{"compound": "gas-phase reaction W(NEtMe)6 → W(NEtMe)5 + NEtMe", "method": "a collision-limit estimate on ωB97M(2)//PBE0-D3(BJ)", "remark": "not checked against measurements", "log10 of the upper-bound first-order rate constant (s⁻¹) in the high-pressure limit at 200 °C": -3.4, "log10 of the upper-bound first-order rate constant (s⁻¹) in the high-pressure limit at 300 °C": 1.0, "log10 of the upper-bound first-order rate constant (s⁻¹) in the high-pressure limit at 400 °C": 4.1}
{"compound": "dehydrated amorphous SiO₂ with strained, exposed Si sites and 1.4 free OH/nm²", "system": "C atom (in C6H18MoN3; bonded to 3 H and N; one of 6 alike) of reacted Mo(NMe2)4 (split into C6H18MoN3 (on O) and C2H6N (on Si)), areal coverage of 0.69 per square nanometer", "method": "r²SCAN on r²SCAN+rVV10 geometries", "remark": "one small patch, and a learned potential made the glass; the surface is metastable, as it has a lower form; other products may be lower", "net Bader charge of the carbon atom in the ground state [e]": 0.36, "Q_Bader of C (final state, incl. core-hole charge) [e]": -0.74, "increase in the adsorbate's Bader electron population with the core hole (an overestimate of the charge transfer)": 0.12, "range of initial-state C 1s core-level shifts among like atoms (max − min) [eV]": 0.34}